Simulation summary

* ErNi4Cd (F-43m): DFT-r2SCAN (remark: metallic, and in good metals electrons carry most of the heat) electronic thermal conductivity by Wiedemann Franz at 300 K 61 W/(m K), bulk over shear modulus 2.12, longitudinal sound speed 4.88 km/s, transverse sound speed 2.63 km/s, mean sound speed 2.93 km/s, Debye temperature 364 K, minimum lattice thermal conductivity 0.98 W/(m K)
* Sn3Ba9N2 (P-3m1): DFT-r2SCAN wavelength (dip in reflectance) 400 nm, reflectance (dip in reflectance) 33 %
* Al12Rh4Eu3 (P63/mmc): DFT-r2SCAN states at the Fermi level per eV per atom of its element (Eu 5d) 0.49, states at the Fermi level per eV per atom of its element (Eu 4f) 1.49, states at the Fermi level per eV per atom of its element (Rh 4d) 0.27, states at the Fermi level per eV per atom of its element (Al 3p) 0.20
* MnFeF5·2H2O (Imma): r2SCAN+U field gradient Vzz (Mn) -2.38 ×10²¹ V/m², field gradient's asymmetry (Mn) 0.73, quadrupole coupling size (Mn) 19.0 MHz, highest NQR line (Mn) 5.25 MHz, field gradient Vzz (Fe) 3.04 ×10²¹ V/m², field gradient's asymmetry (Fe) 0.17
* AlBaSbSe4 (P21/m): r2SCAN+rVV10 field gradient Vzz (Ba) -5.48 ×10²¹ V/m², field gradient's asymmetry (Ba) 0.94, quadrupole coupling size (Ba) 31.3 MHz, highest NQR line (Ba) 17.8 MHz, field gradient Vzz (Al) -1.40 ×10²¹ V/m², field gradient's asymmetry (Al) 0.09
* MnF2·2H2O (C2/m): r2SCAN+U+rVV10 electron mass (along b) 0.50 m_e, electron mass (at 26° from [101]) 0.52 m_e, electron mass (at 10° from [10−1]) 0.53 m_e
* LiNbO3 (P21/c): DFT-r2SCAN energy above hull 29 meV/atom, cohesive energy 6.07 eV/atom, density 4.09 g/cm³; vs experimental value: LiNbO3 (R3c): density 4700 kg/m³ (single crystal, trigonal 3m)
* Ba5Mn3O12Cl (P63/m): r2SCAN+U effective density of valence states at 300 K 3.9e+20 per cm³, distance to the next valence band of its spin 0.00 eV, distance to the valence top of the other spin 0.03 eV
* PuIn2KBr6 (R3): r2SCAN+U electrons per atom (filled shells, K 3p) 6.0, band centre from the valence band top (filled shells, K 3p) -12.99 eV, electrons per atom (filled shells, In 5s) 1.9, band centre from the valence band top (filled shells, In 5s) -2.26 eV, electrons per atom (filled shells, In 5p) 0.7, electrons per atom (filled shells, Pu 6d) 1.8
* NpPb2Rb3S6 (C2/m): r2SCAN+rVV10 distance to the next valence band of its spin 0.14 eV
* Mn4TaTi3 (Pmmm): DFT-r2SCAN elastic constant (C44) 96.6 GPa, elastic constant (C55) 57.2 GPa, elastic constant (C66) 58.2 GPa
* Pd2TaTi3 (P4/mmm): DFT-r2SCAN electrons per atom (filled shells, Ti 3d) 2.8, band centre from the Fermi level (filled shells, Ti 3d) -1.75 eV, electrons per atom (filled shells, Ta 5d) 4.1, band centre from the Fermi level (filled shells, Ta 5d) -1.91 eV, electrons per atom (filled shells, Pd 4d) 9.2, band centre from the Fermi level (filled shells, Pd 4d) -3.91 eV
* CaVSi4O10 (P4/ncc): DFT-HSE06 computed band gap 3.28 eV
* CrBaS3 (Cm): DFT-r2SCAN resistivity times mean free path along worst axis 118 ×10⁻¹⁶ Ω m², spin polarisation of current 75 %
* MnAgP2Se6 (C2): r2SCAN+rVV10 resistivity times mean free path along worst axis 75.0 ×10⁻¹⁶ Ω m², spin polarisation of current 100 %
* Li2Yb5O13B3 (P21/m): DFT-r2SCAN energy above hull 11 meV/atom, cohesive energy 6.07 eV/atom, density 6.96 g/cm³, formation energy with spin-orbit coupling -3.110 eV/atom